Relaxed structures from a DFT study of an N dangling bond (backed by two Ga and one Al) near the interface of Si3N4 on the polar faces of Al0.25Ga0.75N

They can include metastable forms and reference structures, such as a clean host or a free molecule. Learned potentials proposed many of the starting structures, and made any amorphous part.

A reaction's end (Al20Ga55H21N146Si50), relaxed in HSE06:
292
Lattice="11.4786 0 0 -0.4415 11.4701 0 -0.3003 -0.2072 23.7841" pbc="T T T"
H 7.295 10.319 0.017
N 10.198 1.203 0.471
N 0.039 6.633 0.531
N 9.174 4.411 0.675
N 6.991 1.982 0.8
N 3.831 2.716 0.829
N 0.751 3.524 0.833
N 6.089 5.028 0.762
N 2.123 8.902 0.844
N 10.563 9.683 0.826
N 4.305 11.077 0.768
N 8.306 7.374 0.917
N 5.244 8.043 0.913
N 1.636 0.418 0.955
N 3.1 5.808 0.961
N 7.471 10.422 1.004
Ga 8.743 2.5 1.241
Ga 10.14 7.859 1.332
Al 9.252 10.972 1.317
Ga 6.538 0.276 1.42
Ga 3.363 0.895 1.433
Al 0.405 1.681 1.353
Ga 5.687 3.193 1.395
Ga 10.952 4.874 1.391
Ga 7.833 5.575 1.44
Ga 1.788 7.052 1.372
Al 0.839 10.191 1.422
Ga 2.579 4.096 1.455
Al 4.763 6.27 1.452
Ga 6.988 8.633 1.543
Ga 3.901 9.331 1.494
N 9.227 10.938 3.234
N 0.357 1.758 3.27
N 8.792 2.517 3.25
N 10.964 4.848 3.305
N 10.102 7.842 3.292
N 0.861 10.077 3.329
N 6.527 0.206 3.369
N 3.494 0.956 3.38
N 5.661 3.323 3.354
N 2.575 4.055 3.402
N 7.826 5.548 3.363
N 4.826 6.33 3.373
N 1.732 7.114 3.369
N 3.897 9.322 3.419
N 6.948 8.614 3.45
Ga 1.687 0.448 3.914
Ga 10.098 1.244 3.939
Ga 6.998 2.014 3.924
Ga 9.203 4.288 3.948
Al 3.041 5.83 3.917
Ga 10.546 9.648 3.93
Ga 3.903 2.756 3.986
Ga 0.803 3.522 3.962
Al 6.088 5.056 3.972
Ga -0.034 6.609 3.99
Ga 8.33 7.342 3.976
Al 5.216 8.079 4.013
Al 2.139 8.855 3.996
Ga 7.453 10.436 3.968
Ga 4.345 11.144 4.033
N 2.999 5.843 5.845
N 1.694 0.461 5.888
N 10.097 1.227 5.892
N 6.988 1.958 5.898
N 3.895 2.75 5.928
N 0.774 3.544 5.917
N 9.252 4.3 5.898
N 6.107 5.043 5.857
N -0.032 6.558 5.94
N 8.335 7.36 5.912
N 5.192 8.129 5.892
N 2.164 8.852 5.897
N 10.535 9.651 5.881
N 7.422 10.455 5.92
N 4.368 11.129 5.983
Al 6.548 0.213 6.529
Ga 8.761 2.498 6.51
Ga 5.668 3.258 6.53
Ga 2.569 4.051 6.519
Al 10.982 4.801 6.521
Ga 7.873 5.557 6.496
Ga 4.773 6.32 6.513
Al 1.722 7.093 6.488
Ga 10.113 7.873 6.532
Ga 6.976 8.644 6.503
Al 3.895 9.364 6.521
Ga 0.831 10.146 6.545
Ga 9.211 10.916 6.541
Ga 3.453 0.964 6.561
Ga 0.385 1.738 6.554
N 6.537 0.215 8.434
N 10.991 4.789 8.417
N 7.827 5.552 8.431
N 1.726 7.094 8.379
N 6.945 8.625 8.447
N 3.922 9.328 8.412
N 3.423 1 8.523
N 0.417 1.699 8.525
N 8.757 2.501 8.452
N 5.631 3.283 8.488
N 2.611 4.007 8.48
N 4.826 6.314 8.472
N 10.105 7.909 8.473
N 0.846 10.189 8.518
N 9.211 10.913 8.493
Ga 9.198 4.309 9.027
Al 6.106 5.032 9.049
Ga -0.039 6.601 9.023
Ga 8.313 7.358 9.014
Al 5.222 8.088 9.027
Ga 10.087 1.234 9.106
Ga 6.98 1.998 9.089
Al 3.897 2.757 9.1
Ga 0.843 3.514 9.128
Ga 3.021 5.814 9.088
Ga 2.154 8.856 9.107
Ga 7.426 10.407 9.083
Ga 4.311 11.132 9.062
Al 1.717 0.452 9.164
Ga 10.559 9.692 9.188
N 6.127 4.999 10.943
N -0.019 6.64 10.947
N 8.341 7.379 10.923
N 5.21 8.083 10.915
N 10.067 1.294 11.049
N 3.901 2.764 11
N 9.194 4.311 10.95
N 2.963 5.84 11.035
N 7.429 10.409 11.047
N 4.265 11.045 11.002
N 1.686 0.45 11.087
N 7.037 1.979 11.06
N 0.819 3.495 11.125
N 2.176 8.805 11.075
N 10.556 9.753 11.208
Ga 10.967 4.864 11.524
Ga 6.464 0.166 11.591
Al 0.353 1.707 11.643
Al 8.786 2.577 11.575
Ga 5.668 3.227 11.626
Ga 7.86 5.618 11.58
Ga 4.781 6.269 11.556
Ga 10.096 7.898 11.601
Ga 6.982 8.593 11.563
Al 3.925 9.262 11.598
Ga 3.474 0.965 11.702
Al 1.667 7.07 11.674
Ga 2.603 4.056 11.78
Ga 9.13 11.026 11.752
Ga 0.941 10.116 11.863
H 0.237 1.507 13.222
H 3.707 1.119 13.284
N 6.096 0.024 13.424
N 8.942 2.944 13.381
N 6.974 8.273 13.45
N 10.795 5.197 13.451
N 8.075 5.765 13.494
N 5.008 6.101 13.453
N 1.386 7.155 13.546
N 9.985 7.81 13.494
N 4.052 8.685 13.552
N 5.57 3.137 13.731
N 2.947 4.278 13.657
N 9.019 0.004 13.806
N 1.569 9.832 13.813
H 6.54 3.392 13.944
H -0.019 4.533 13.874
Si 9.151 4.564 13.927
H 4.259 9.618 13.943
Si 8.389 7.407 14.005
Si 5.483 7.611 14.04
Si -0.221 6.838 14.112
Si 4.547 4.651 14.214
H 0.451 2.649 14.305
Si 2.377 8.346 14.312
H 9.317 10.982 14.358
Si 5.61 1.354 14.454
Si 6.955 11.195 14.488
Si 8.842 1.726 14.566
N 0.554 3.39 15.008
Si 2.173 3.907 15.123
Si 0.897 10.606 15.108
N 7.263 1.39 15.15
N 1.528 0.807 15.379
N 10.673 10.655 15.529
N 9.203 4.316 15.594
N 3.368 2.746 15.707
N 8.458 7.854 15.712
N 4.66 0.478 15.769
N 10.101 1.84 15.764
N 5.683 7.657 15.751
N 6.585 10.182 15.786
N 4.697 4.839 15.946
N -0.392 6.789 15.864
Si 10.617 3.461 16.023
N 2.803 8.049 16.003
Si -0.096 0.811 16.134
Si 3.024 1.185 16.142
H 9.039 5.106 16.201
N 1.941 5.256 16.252
Si 7.029 8.592 16.288
Si 9.8 7.583 16.746
Si 4.368 7.934 16.744
N 1.28 10.024 16.746
Si 4.53 3.35 16.841
Si 5.266 10.871 16.775
H 6.41 2.061 16.925
Si 0.486 5.753 17.004
Si 3.434 5.399 17.054
Si -0.369 10.202 17.148
Si 2.505 9.165 17.443
N 4.237 9.581 17.374
N 11.064 4.217 17.466
N 5.685 2.366 17.579
H 6.808 6.055 17.696
N 2.589 1.362 17.787
N 10.295 8.917 17.785
N -0.147 0.317 17.858
N 9.399 6.434 17.942
N 4.048 6.708 17.949
N 6.839 0.126 18.031
N 7.076 8.773 18.003
N 3.492 4.012 18.06
H 2.033 0.625 18.19
N 0.6 6.75 18.437
H 8.743 2.147 18.524
Si 7.928 5.998 18.65
Si 7.363 10.366 18.728
Si 2.672 2.736 18.795
Si 10.06 3.895 18.904
Si 5.9 1.286 19.008
N 9.649 2.214 18.976
N 8.354 4.435 19.199
Si 10.566 6.518 19.226
N 2.107 8.849 19.181
Si 10.362 0.689 19.273
N 8.973 10.677 19.35
Si 10.104 9.302 19.484
Si 6.498 8.13 19.566
Si 4.269 6.284 19.669
N 4.977 -0.06 19.809
N 1.3 3.036 19.825
Si 1.6 7.269 19.783
N 10.93 4.983 19.93
N 3.814 2.299 19.977
N 5.42 4.912 20.027
N 2.559 5.866 20.124
N 7.494 6.866 20.099
N 4.891 7.931 20.117
N 6.395 2.49 20.223
N 9.893 7.779 20.168
N 6.637 9.758 20.168
Si 7.102 4.06 20.293
N 2.136 0.323 20.357
N -0.029 9.894 20.433
Si 1.716 10.067 20.42
Si 1.124 4.663 20.466
Si 4.892 3.373 20.61
Si 4.781 9.746 20.649
Si 3.769 0.737 20.652
Si 1.126 1.604 20.904
N 10.987 0.939 20.996
H -0.386 10.704 20.951
Si 8.688 7.378 21.317
H 0.146 8.224 21.346
N 0.693 7.366 21.396
N 3.138 9.893 21.515
Si 7.259 10.094 21.765
N 8.373 0.279 22.017
N 7.345 4.327 22.032
N 0.771 4.831 22.18
N 9.542 6.032 22.21
N 8.196 8.745 22.174
H 7.566 0.831 22.325
N 4.064 0.943 22.33
N 4.505 3.646 22.266
N 5.529 10.153 22.251
Si 9.81 1.256 22.374
N 1.665 2.299 22.393
N 10.106 3.036 22.381
H 5.459 6.141 22.392
Si -0.171 6.241 22.49
Si 8.955 4.407 22.686
Si 5.76 4.752 22.791
Si 4.05 10.831 22.802
Si 3.419 2.415 22.893
Si 0.366 3.351 22.893
H 1.891 8.683 23.608
H 10.216 9.458 23.588
H 7.952 7.33 23.692
H 4.974 7.887 23.678

A reaction's end (Al20Ga55H21N146Si50), relaxed in HSE06:
292
Lattice="11.4786 0 0 -0.4415 11.4701 0 -0.3003 -0.2072 23.7841" pbc="T T T"
N 10.216 1.187 0.444
N 0.05 6.613 0.526
N 7.538 10.408 0.534
N 9.171 4.403 0.682
N 6.987 1.99 0.802
N 3.82 2.712 0.835
N 0.75 3.515 0.831
N 6.087 5.014 0.765
N 2.121 8.888 0.842
N 10.586 9.656 0.795
N 4.27 11.078 0.781
N 8.323 7.324 0.916
N 5.239 8.037 0.869
N 1.643 0.402 0.951
N 3.106 5.799 0.952
Ga 6.611 0.214 1.241
Ga 8.739 2.482 1.216
Al 9.225 10.951 1.22
Al 0.411 1.663 1.342
Ga 10.168 7.823 1.338
Ga 5.676 3.173 1.399
Ga 10.951 4.853 1.395
Al 4.771 6.267 1.442
Ga 1.798 7.041 1.371
Ga 7.012 8.702 1.358
Al 0.854 10.183 1.44
Ga 3.364 0.894 1.451
Ga 2.577 4.093 1.458
Ga 7.822 5.539 1.473
Ga 3.905 9.32 1.484
N 8.8 2.507 3.228
N 9.219 10.919 3.152
N 6.551 0.17 3.25
N 0.362 1.746 3.259
N 10.964 4.839 3.305
N 10.108 7.832 3.277
N 6.959 8.624 3.316
N 0.865 10.069 3.333
N 3.496 0.951 3.388
N 5.659 3.31 3.353
N 2.575 4.051 3.403
N 7.824 5.531 3.38
N 4.833 6.321 3.36
N 1.734 7.105 3.364
N 3.899 9.31 3.404
Ga 1.691 0.441 3.917
Ga 10.095 1.222 3.902
Ga 7 1.978 3.863
Ga 9.205 4.271 3.948
Al 3.047 5.825 3.914
Ga 8.316 7.35 3.929
Ga 10.54 9.645 3.903
Ga 7.453 10.419 3.909
Ga 3.904 2.75 3.987
Ga 0.803 3.51 3.959
Al 6.085 5.041 3.972
Ga -0.03 6.598 3.989
Al 5.239 8.08 3.962
Al 2.146 8.845 3.992
Ga 4.374 11.136 3.983
N 3.002 5.839 5.841
N 1.697 0.454 5.886
N 10.098 1.214 5.862
N 6.989 1.94 5.857
N 3.896 2.745 5.926
N 0.776 3.537 5.913
N 9.254 4.291 5.895
N 6.107 5.034 5.854
N -0.031 6.553 5.935
N 8.331 7.36 5.874
N 5.209 8.125 5.852
N 2.169 8.845 5.89
N 10.533 9.646 5.856
N 7.426 10.445 5.873
N 4.382 11.124 5.946
Al 6.555 0.203 6.504
Ga 3.463 0.953 6.545
Ga 0.383 1.729 6.543
Ga 8.758 2.484 6.487
Ga 5.676 3.244 6.515
Ga 2.572 4.046 6.516
Al 10.983 4.794 6.518
Ga 7.875 5.557 6.478
Ga 4.78 6.321 6.499
Al 1.725 7.088 6.485
Ga 10.107 7.869 6.512
Ga 6.98 8.642 6.485
Al 3.908 9.36 6.495
Ga 0.831 10.138 6.533
Ga 9.207 10.909 6.52
N 6.542 0.209 8.413
N 8.757 2.495 8.435
N 10.992 4.787 8.414
N 7.829 5.553 8.418
N 1.727 7.09 8.376
N 6.948 8.623 8.431
N 3.928 9.324 8.392
N 3.428 0.992 8.511
N 0.416 1.696 8.515
N 5.637 3.277 8.477
N 2.613 4.004 8.477
N 4.829 6.314 8.462
N 10.103 7.906 8.457
N 0.845 10.183 8.507
N 9.21 10.909 8.476
Ga 9.196 4.305 9.017
Al 6.108 5.029 9.04
Ga -0.041 6.601 9.019
Ga 8.313 7.356 9.009
Al 5.226 8.086 9.02
Ga 10.086 1.23 9.095
Ga 6.983 1.99 9.081
Al 3.901 2.751 9.091
Ga 0.844 3.511 9.122
Ga 3.025 5.812 9.085
Ga 2.159 8.854 9.097
Ga 7.427 10.404 9.075
Ga 4.317 11.127 9.053
Al 1.719 0.447 9.151
Ga 10.558 9.688 9.178
N 9.192 4.312 10.944
N 6.126 4.999 10.939
N -0.022 6.643 10.945
N 8.34 7.38 10.919
N 5.212 8.083 10.91
N 10.066 1.293 11.042
N 3.903 2.761 10.993
N 2.966 5.842 11.036
N 7.429 10.408 11.042
N 4.27 11.043 10.998
N 1.685 0.448 11.074
N 7.037 1.975 11.055
N 0.819 3.496 11.121
N 2.179 8.805 11.069
N 10.554 9.751 11.201
Ga 10.966 4.864 11.52
Ga 6.466 0.164 11.6
Al 0.353 1.706 11.635
Al 8.785 2.577 11.572
Ga 5.668 3.225 11.622
Ga 7.859 5.62 11.581
Ga 4.784 6.273 11.562
Ga 10.092 7.899 11.607
Ga 6.981 8.593 11.566
Al 3.927 9.262 11.598
Ga 3.473 0.961 11.694
Al 1.666 7.071 11.673
Ga 9.129 11.025 11.748
Ga 2.606 4.056 11.777
Ga 0.941 10.115 11.856
H 0.237 1.509 13.214
H 3.688 1.107 13.275
N 6.102 0.024 13.438
N 8.938 2.947 13.38
N 10.791 5.202 13.45
N 8.074 5.776 13.5
N 5.014 6.112 13.464
N 1.382 7.159 13.549
N 9.978 7.818 13.505
N 6.973 8.287 13.458
N 4.053 8.69 13.559
N 5.575 3.137 13.733
N 2.954 4.283 13.657
N 9.018 0.004 13.812
N 1.567 9.833 13.812
H 6.546 3.392 13.94
H -0.021 4.539 13.871
Si 9.148 4.569 13.927
H 4.254 9.625 13.945
Si 8.382 7.42 14.025
Si -0.225 6.843 14.116
Si 5.488 7.623 14.06
Si 4.554 4.655 14.217
H 0.454 2.656 14.306
Si 2.377 8.349 14.316
H 9.321 10.986 14.36
Si 5.623 1.354 14.471
Si 6.958 11.188 14.51
Si 8.844 1.727 14.565
N 0.558 3.397 15.008
Si 2.179 3.911 15.124
Si 0.894 10.608 15.108
N 7.271 1.392 15.165
N 1.53 0.809 15.377
N 10.67 10.66 15.53
N 9.203 4.321 15.594
N 3.375 2.749 15.707
N 8.447 7.87 15.741
N 4.671 0.483 15.787
N 10.105 1.846 15.762
N 5.69 7.676 15.776
N 6.593 10.195 15.828
N -0.398 6.792 15.871
Si 10.618 3.466 16.021
N 4.702 4.843 15.95
N 2.803 8.053 16.01
Si -0.094 0.816 16.135
Si 3.029 1.187 16.14
H 9.039 5.112 16.199
N 1.944 5.258 16.257
Si 7.028 8.611 16.357
N 1.272 10.025 16.744
Si 4.538 3.351 16.843
Si 9.799 7.591 16.758
Si 4.365 7.943 16.759
Si 5.275 10.877 16.816
H 6.424 2.066 16.958
Si 0.487 5.755 17.005
Si 3.439 5.402 17.059
Si -0.376 10.208 17.15
Si 2.498 9.173 17.446
N 4.228 9.587 17.388
N 11.058 4.223 17.468
N 5.686 2.369 17.597
H 6.789 6.077 17.718
N 2.585 1.365 17.781
N 10.295 8.922 17.799
N -0.15 0.323 17.859
N 9.387 6.447 17.959
N 4.047 6.71 17.96
N 6.824 0.117 18.104
N 3.501 4.014 18.062
N 7.054 8.793 18.087
H 2.014 0.637 18.181
H 8.767 2.145 18.445
N 0.597 6.75 18.44
Si 7.913 6.012 18.662
Si 2.691 2.732 18.793
Si 10.049 3.903 18.904
Si 7.329 10.37 18.881
Si 5.861 1.288 19.037
N 9.633 2.22 18.972
N 8.346 4.449 19.206
Si 10.568 6.521 19.23
N 2.081 8.857 19.179
Si 10.356 0.698 19.276
N 8.973 10.691 19.364
Si 10.086 9.32 19.491
Si 4.269 6.283 19.679
Si 6.488 8.163 19.659
N 1.336 3.048 19.831
Si 1.601 7.275 19.781
N 4.971 -0.087 19.851
N 3.867 2.263 19.939
N 10.929 4.983 19.934
N 5.421 4.896 20.035
N 2.557 5.869 20.126
N 7.476 6.857 20.138
N 9.883 7.787 20.178
N 4.874 7.917 20.16
N 2.116 0.333 20.334
N 6.417 2.474 20.253
Si 7.101 4.057 20.3
N 6.673 9.739 20.362
Si 1.684 10.073 20.419
Si 1.135 4.669 20.462
N -0.057 9.899 20.461
Si 4.901 3.355 20.625
Si 3.749 0.715 20.658
Si 4.786 9.738 20.701
Si 1.117 1.614 20.896
N 10.979 0.973 20.986
H -0.407 10.73 20.953
Si 8.698 7.298 21.288
H 0.147 8.227 21.349
H 7.767 0.821 21.364
N 0.685 7.362 21.393
N 3.062 9.884 21.524
N 8.362 0.319 22.025
N 7.343 4.333 22.039
N 0.777 4.827 22.177
N 9.544 6.026 22.219
N 8.17 8.673 22.25
N 4.013 0.933 22.337
N 4.493 3.631 22.27
N 5.386 10.104 22.328
Si 7.13 10.163 22.315
Si 9.785 1.27 22.391
N 1.651 2.297 22.393
N 10.1 3.047 22.385
H 5.445 6.123 22.397
Si -0.155 6.233 22.491
Si 8.948 4.391 22.7
Si 5.752 4.737 22.798
Si 3.923 10.809 22.826
Si 3.396 2.408 22.902
Si 0.36 3.351 22.892
H 8.686 8.664 23.117
H 4.895 7.872 23.634
H 1.885 8.675 23.605
H 10.428 9.471 23.569
H 7.973 7.057 23.689
